Crystal & Space group & Case & Theory & Remark & Result & experiment \\
\hline
O interstitial in 2:3:1 (In:Ga:Zn) amorphous In-Ga-Zn oxide & - & site forming a peroxide in charge state 0, one O bonded to Ga (1.94 Å) and In (2.12 Å), the other to Ga (2.00 Å) and In (2.61 Å) & r²SCAN & a learned potential made the glass; not checked against measurements, and a related check on crystals missed; one site in one model; includes a lasting rearrangement of the glass & (0/-2) transition level above the valence band 0.15 eV & - \\
α-Ga2O3 & R-3c, rhombohedral & manganese replacing gallium (Mn_{Ga}) & DD-RSH-CAM & not converged with the cell's size; less sure for a partly filled d or f shell; the carriers may be the host's own; a charge may not be stable; the host's gap may be too wide; this method missed its lab check & (+3/+2) triple donor level above the valence band 0.85 eV; (+3/+2) triple donor level below the conduction band 5.05 eV; (+2/+1) double donor level above the valence band 1.09 eV; (+2/+1) double donor level below the conduction band 4.82 eV & - \\
O_N(inner) in freestanding 1L WSi2N4 & - & - & r2SCAN+rVV10+SOC & one charge is never the lowest in HSE06 (negative U); such values missed their lab check & (+1/0) donor level above the valence band 1.52 eV; (+1/0) donor level below the conduction band 0.71 eV; position of the +1/0 defect transition level relative to E_vac -3.70 eV; (0/-1) acceptor level above the valence band 1.63 eV; (0/-1) acceptor level below the conduction band 0.60 eV; position of the 0/-1 defect transition level relative to E_vac -3.58 eV & - \\
4H-SiC & - & chlorine in an interstitial position (Cl_{i}) & HSE & a lower state may be missing; a charge may not be stable; the host's gap may be too narrow; this method missed its lab check & (+1/0) donor level above the valence band 2.81 eV; (+1/0) donor level below the conduction band 0.33 eV; (0/-1) acceptor level above the valence band 2.91 eV; (0/-1) acceptor level below the conduction band 0.23 eV & - \\
tetragonal ordered Ge0.25Si0.75 & P-4m2, tetragonal & titanium in an interstitial position (Ti_{i}), ordered alloy & HSE & a lower state may be missing; less sure for a partly filled d or f shell; a charge may not be stable; this method missed its lab check & (+2/+1) double donor level above the valence band 0.11 eV; (+2/+1) double donor level below the conduction band 0.81 eV & - \\
wurtzite BeO & - & chlorine replacing oxygen (Cl_{O}) & G0W0 from r2SCAN + r2SCAN relaxation energies & a charge may not be stable; the host's gap may be too narrow; the carriers probably lie mostly on the host's atoms; not converged with the cell's size; not checked against measurements & (0/-1) acceptor level above the valence band 9.23 eV & - \\
interstitial cobalt within the layer of free-standing single-layer 2H-MoTe2 & - & - & r2SCAN+rVV10 & the carrier is lower when delocalised; such values missed their lab check & (-1/-2) double acceptor level above the valence band 2.05 eV; (-1/-2) double acceptor level below the conduction band -0.88 eV; position of the -1/-2 defect transition level relative to E_vac -3.02 eV & - \\
AlN & - & carbon–lithium complex (C_{N}–Li_{Al}), most stable geometry for each charge state & HSE & the pair may not be bound; not checked against measurements & (-2/-3) triple acceptor level above the valence band 4.06 eV; pressure coefficient of the (-2/-3) charge transition level with respect to the valence band edge 13 meV/GPa; d[E_C − ε(-2/-3)]/dP 30 meV/GPa & - \\
m-ZrO2 & - & osmium replacing zirconium (Os_{Zr}), total spin moment of 3 μB in the +1 charge state and 2 μB in the 0 charge state & r²SCAN & this method missed its lab check & (+1/0) donor level above the valence band 2.20 eV; (+1/0) donor level below the conduction band 1.95 eV & - \\
N2_S defect in free-standing single-layer 2H-MoS2 & - & - & rev-vdW-DF2 & the same atoms are lower as another defect; such values missed their lab check & (+1/0) donor level above the valence band 0.16 eV; (+1/0) donor level below the conduction band 1.56 eV; position of the +1/0 defect transition level relative to E_vac -6.00 eV; (0/-1) acceptor level above the valence band 1.64 eV; (0/-1) acceptor level below the conduction band 0.09 eV; position of the 0/-1 defect transition level relative to E_vac -4.52 eV & - \\
C_ad on free-standing ML 2H-WS2 & - & - & dielectric-dependent range-separated hybrid r2SCAN & the same atoms are lower as another defect; such values missed their lab check & (0/-1) acceptor level above the valence band 2.61 eV; (0/-1) acceptor level below the conduction band 0.32 eV; position of the 0/-1 defect transition level relative to E_vac -3.82 eV & - \\
interstitially incorporated Zn in amorphous ZrO2 & - & ground-state site in each structural model, averaged over models & HSE06 on r2SCAN geometries & not checked against measurements; a learned potential made the glass; charge or spin leaves the guest in some cells; a charge between them is left out, as it didn't stay on the guest & (+2/0) transition level above the valence band 4.19 eV & - \\
Ge & - & substitutional osmium dopant (Os_{Ge}), total spin moment of 0 μB in the 0 charge state and 1 μB in the -1 charge state & HISS & this method missed its lab check & (0/-1) acceptor level above the valence band 0.92 eV; (0/-1) acceptor level below the conduction band 0.14 eV & - \\
a vacancy of P beside a vacancy of P across the layer in free-standing monolayer phosphorene & - & - & rev-vdW-DF2 & such values missed their lab check & (0/-1) acceptor level above the valence band 1.31 eV; (0/-1) acceptor level below the conduction band -0.53 eV; position of the 0/-1 defect transition level relative to E_vac -3.85 eV & - \\
wurtzite CdS & - & copper replacing cadmium (Cu_{Cd}) & r2SCAN+rVV10 with HSE06 band edges + a polaron self-interaction correction & less sure for a partly filled d or f shell; this method missed its lab check & (0/-1) acceptor level above the valence band 1.43 eV; (0/-1) acceptor level below the conduction band 0.80 eV & CdS (P63mc): defect level above the valence band 1 eV (for Cu, acceptor, Cd site) \\
h-BN & - & scandium replacing boron (Sc_{B}) & r2SCAN+rVV10 with HSE06 band edges & less sure for a partly filled d or f shell; may be too deep; the host's gap may be too narrow & (0/-1) acceptor level above the valence band 4.97 eV; (0/-1) acceptor level below the conduction band 0.55 eV & - \\
cubic C & Fd-3m, cubic & substitutional oxygen dopant (O_{C}), most stable geometry for each charge state & DD-r2SCAN & the spin is unsure & (+1/0) donor level above the valence band 2.10 eV; pressure coefficient of the (+1/0) charge transition level with respect to the valence band edge 10 meV/GPa; d[E_C − ε(+1/0)]/dP -4 meV/GPa & - \\
Si & - & cadmium in an interstitial position (Cd_{i}), total spin moment of 0 μB in the +2 charge state and 1 μB in the +1 charge state & DD-r2SCAN & one charge is never the lowest (negative U) & (+2/+1) double donor level above the valence band 0.54 eV; (+2/+1) double donor level below the conduction band 0.61 eV & - \\
cubic TiSrO3 & - & copper replacing titanium (Cu_{Ti}) & HSE & less sure for a partly filled d or f shell; the host's gap is unsure; this method missed its lab check & (0/-1) acceptor level above the valence band 0.17 eV; (0/-1) acceptor level below the conduction band 3.16 eV; (-1/-2) double acceptor level above the valence band 1.16 eV; (-1/-2) double acceptor level below the conduction band 2.17 eV & - \\
monoclinic As2Se3 & C2/m, monoclinic & boron in an interstitial position (B_{i}) & HSE & a charge may not be stable; a lower state may be missing; this method missed its lab check & (+3/+1) transition level above the valence band 0.27 eV; (+3/+1) transition level below the conduction band 0.76 eV; (+1/-3) transition level above the valence band 0.77 eV; (+1/-3) transition level below the conduction band 0.25 eV & - \\
α-quartz SiO2 & P3221 & P on O's site, net spin 1 μB at charge +4 and 0 μB at charge +3, in a metastable form at charge +4 & r²SCAN & it has rearranged away from the named sites; one charge is never the lowest (negative U); an unsure charge correction; one charge would lose its carrier to a band; this method missed its lab check & (+4/+3) transition level above the valence band -0.23 eV; (+4/+3) transition level below the conduction band 6.84 eV & - \\
beta-Si3N4 & - & silver replacing silicon (Ag_{Si}), most stable geometry for each charge state & DD-r2SCAN & not checked against measurements & (-1/-2) double acceptor level above the valence band 2.45 eV; pressure coefficient of the (-1/-2) charge transition level with respect to the valence band edge 13 meV/GPa; d[E_C − ε(-1/-2)]/dP 1 meV/GPa & - \\
added Cu atom in a-SiCN:H (H content 21 at.%) & - & ground-state site in each structural model, averaged over models & r2SCAN+rVV10 on r2SCAN geometries & not checked against measurements; the glass is a bond-switching model; charge or spin leaves the guest in some cells; the guest binds to a flaw of the glass in some cells & (+1/0) donor level above the valence band 1.15 eV & - \\
AlAs & - & cobalt replacing aluminum (Co_{Al}), most stable geometry for each charge state & DD-r2SCAN & not checked against measurements & (0/-1) acceptor level above the valence band 0.38 eV; pressure coefficient of the (0/-1) charge transition level with respect to the valence band edge 9 meV/GPa; d[E_C − ε(0/-1)]/dP -28 meV/GPa & - \\